Simulation summary

Rb2I2BrCl in Cm, No. 8; DFT-r2SCAN; shortest distance from Rb to its first shell of neighbours 3.344 Å; longest distance from Rb to its first shell of neighbours 3.871 Å
Rb2NaRhI4Br2 in C2/m, No. 12; DFT-r2SCAN; shortest distance from Rb to its first shell of neighbours 3.449 Å; longest distance from Rb to its first shell of neighbours 3.966 Å